First-principles data

MgCdSnGeO₆ [#146]
functional: r²SCAN
remark: doubtful: it includes the strain energy of another functional's geometry
E_mix (ref. Cd₂SnGeO₆ and Mg₂SnGeO₆, both R3): 14.37 meV/atom